## amorphous mixed oxide of indium, gallium and zinc in the atomic proportions 5:1:6, Zn atom (bonded to 4 O; 3.68 Å from the defect) at an O vacancy (charge +2; the missing O was bonded to 4 In; nearest metals In at 1.8 Å, In at 2.2 Å, In at 2.2 Å, In at 2.8 Å and In at 3.6 Å)
DFT-r2SCAN results
remark: such values missed their lab check; a learned potential made the glass; includes a lasting rearrangement of the glass
⁶⁷Zn NMR quadrupolar coupling parameter C_Q: 21.9 MHz
EFG tensor asymmetry: 0.82

## 4H-silicon carbide in P63mc, Mn_Si defect, on the quasi-cubic site of Si, net spin 3 μB at charge 0 and 4 μB at charge -1
HISS results
remark: such values missed their lab check
emission linewidth at 0 K for electron capture by the 0 charge state: 0.42 eV
PL FWHM (0 K, hole capture, initial charge -1): 0.38 eV

## vapor-phase exchange reaction of Ga(CH3)3 with SiH3N(CH3)2 yielding Ga(N(CH3)2)(CH3)2 and SiH3CH3
transition-state theory with Eckart tunneling on ωB97M-V//ωB97X-D3(BJ) results
remark: not checked against measurements
log10 of the high-pressure-limit rate constant (cm³ molecule⁻¹ s⁻¹) at 100 °C: -24.1
log10 of the high-pressure-limit rate constant (cm³ molecule⁻¹ s⁻¹) at 200 °C: -22.4
log10 of the high-pressure-limit rate constant (cm³ molecule⁻¹ s⁻¹) at 300 °C: -21.3
log10 of the high-pressure-limit rate constant (cm³ molecule⁻¹ s⁻¹) at 400 °C: -20.4

## Ruddlesden-Popper Ba2ZrO4, stress-free, space group I4/mmm, the ideal Ruddlesden-Popper cell's axes a ≤ b
PBEsol on r2SCAN+rVV10 geometries results
remark: not checked against measurements; functionals give different space groups
average a-axis dynamical effective charge of barium: 2.54 e
average Z*_bb(Ba): 2.54 e
average dynamical effective charge of barium in the c direction: 3.01 e
average a-axis dynamical effective charge of zirconium: 5.92 e
average Z*_bb(Zr): 5.92 e
average dynamical effective charge of zirconium in the c direction: 5.16 e

## MoSi2 (molybdenum disilicide) in I4/mmm, C11b structure, in compression along [100], other stresses relaxed
DFT-PBEsol results
compressive Cauchy stress at a compressive strain of 0.8%: 3.01 GPa
compressive Cauchy stress at a compressive strain of 2%: 7.67 GPa
compressive Cauchy stress at a compressive strain of 4%: 15.8 GPa
compressive Cauchy stress at a compressive strain of 6%: 24.4 GPa
compressive Cauchy stress at a compressive strain of 8%: 32.8 GPa
compressive Cauchy stress at a compressive strain of 10%: 40.7 GPa

## amorphous mixed oxide of indium, gallium and zinc in the atomic proportions 10:1:1, O atom (bonded to 3 In and 1 Zn; 1.89 Å from the defect) at interstitial H (charge -1; as a hydroxyl; nearest metals Zn at 2.3 Å, Ga at 2.4 Å, In at 2.6 Å, In at 2.6 Å and In at 2.9 Å)
HSE06 on r2SCAN geometries results
remark: such values missed their lab check; a learned potential made the glass; it may ionize in a larger cell; metals trap two of the electrons, and in HSE06 such forms are almost never as stable as charge +1; includes a lasting rearrangement of the glass
C_Q(¹⁷O): 1.67 MHz

## Cl substituting for Al at the Σ3 (112)[1-10] symmetric tilt grain boundary in CsCl-type RhAl, one solute atom per 0.87 nm²
DFT-r2SCAN results
remark: not checked against measurements
segregation energy at the most stable site, relative to a substitutional site in bulk RhAl (negative = favorable segregation): -1.05 eV

## polar orthorhombic (Pca21) HfO2 with Sn on 6.25% of the cation sites, (001) film at -2% biaxial strain, one quasi-random Hf30Sn2O64 cell, single domain, axis 1 the long one and 3 along the polarization as counted from fluorite
DFT (LDA) results
remark: not checked against measurements
piezoelectric coefficient e33: -1.00 C/m²
piezoelectric coefficient e31: -0.90 C/m²
piezoelectric coefficient e32: -1.42 C/m²
piezoelectric coefficient e15: -0.02 C/m²
piezoelectric coefficient e24: 0.78 C/m²

## aminated monoclinic HfO2 (001), bearing 3.8 bridging NH2 per nm² and 3.8 bridging OH per nm², etch step *Hf + *OH + HI(g) → *Hf-I + H2O(g) (HI turning OH into H2O), 1.06 nm² cell
r2SCAN+rVV10 results
remark: the surface is metastable, as it has a lower form
r(Hf-I) at the TS, bond formed: 4.07 Å
r(O-H) at the TS, bond formed: 1.37 Å
iodine-hydrogen distance in the transition-state geometry, for the bond that breaks: 1.81 Å
r‡(O-Hf), shorter of two cleaved bonds: 2.20 Å
O–Hf distance at the saddle point, longer of two bonds broken by the reaction: 2.28 Å
lower bound on the imaginary-mode wavenumber of the transition state: 379 cm-1

## 4H-SiC (P63mc) with P on 0.781% of the C sites (3.8×10²⁰ cm⁻³), periodic array of neutral dopants, site beside 4 Si (quasi-cubic), at the undoped r2SCAN lattice, site symmetry 3m, no spin-orbit coupling
DFT-r2SCAN results
remark: the same calculation in HSE06 missed its lab check; another form is close in energy, and other methods may prefer it
optical effective mass along the c axis (undoped host, rigid bands, same electron concentration): 0.450 m_0
in-plane (⊥ c) electron optical mass for the rigid-band host at equal carrier concentration: 0.389 m_0

## CCCHCCF(ads) → CCCHCC(ads) + F(ads) on Al-terminated θ-phase CuAl2(001)
harmonic transition-state theory on r2SCAN+rVV10//rev-vdW-DF2 results
remark: the same calculation in rev-vdW-DF2 missed its lab check on barriers
log10 of the rate constant of the forward reaction in s⁻¹ at 200 °C: 7.9
log10 of the rate constant of the forward reaction in s⁻¹ at 300 °C: 8.8
log10 of the rate constant of the forward reaction in s⁻¹ at 400 °C: 9.4
log10 of the reverse rate coefficient in s⁻¹ per surface site at 300 °C, for unit coverages of the reacting species: -5.4

## NaTl-type ZnLi, r2SCAN structure
LAK + Boltzmann transport with a constant mean free path results
remark: the same calculation in r2SCAN missed its lab check
weak-field ordinary Hall coefficient at 295 K: 0.522 ×10⁻¹⁰ m³/C

## fluorinated α-Al2O3(0001), with 15.3 bridging F per nm², etch step *AlF3 + HCl(g) → *AlF3-Cl + H (on 1 O) (HCl splitting its H-Cl bond), 1.37 nm² cell
ωB97M-V//r2SCAN+rVV10 results
remark: not checked against measurements; a lower path may exist; a surface atom is also pulled from its site; the reacting atom has left the lattice
reverse activation energy: 3.97 eV

## gas-phase dissociative ionization e⁻ + Mo(CO)4(PMe3) → Mo(CO)3(PMe3) + CO⁺ + 2 e⁻
r2SCAN-D4//ωB97X-D3(BJ) results
remark: not checked against measurements
thermodynamic energy threshold E_thr at 0 K: 15.65 eV

## Si (silicon), S_Si–O_i, charge +1, spin 1/2, about C1 symmetry, nucleus: O with 2 Si at 1.60 to 1.64 Å, part of the defect, 3.88 Å from the atom with the most spin
DFT-HSE06 results
isotropic part of the ¹⁷O hyperfine tensor: -0.46 MHz
anisotropic part b of the ¹⁷O hyperfine interaction (A∥ = a_iso + 2b): -0.48 MHz
¹⁷O quadrupolar coupling constant C_Q: -5.17 MHz
asymmetry parameter of the electric-field-gradient (EFG) tensor: 0.32
net spin within the atom's Voronoi cell: 0.004 electrons
p-orbital spin population in the atom's PAW sphere: 0.002 electrons

## (001)-oriented SrRuO3/P4mm-BaTiO3/SrRuO3 heterostructure with RuO2-terminated electrodes under short-circuit boundary conditions, 17 cation planes thick, ending in BaO, cubic perovskite SrRuO3 strained to fit the film, abrupt single-domain model, with La in place of all the outermost cations at its top interface, polarized away from the top interface, reached by spontaneous reversal from the opposite polarity, planes counted from the interface that the polarization points away from
r2SCAN+rVV10 results
remark: not checked against measurements
DOS at the Fermi level in cation layer 1: 0.076 per eV per cation
DOS at the Fermi level in cation layer 2: 0.053 per eV per cation
DOS at the Fermi level in cation layer 3: 0.00091 per eV per cation
DOS at the Fermi level in cation layer 4: 0.0028 per eV per cation
DOS at the Fermi level in cation layer 5: 3.9e-05 per eV per cation
DOS at the Fermi level in cation layer 6: 0.00019 per eV per cation